Simulation summary

## c-silicon, B in an interstitial position, charge 0, spin 1/2, about Cs symmetry, nucleus: Si with 4 Si at 2.32 to 2.38 Å, 4.58 Å from the atom with the most spin
r2SCAN on HSE06 geometries results
remark: this charge is never the stable one; rough, as it's sensitive to the k-mesh; the isotropic part lacks core polarization
isotropic ²⁹Si hyperfine coupling a: -5.04 MHz
axial ²⁹Si hyperfine coupling b (A∥ = a + 2b): -2.66 MHz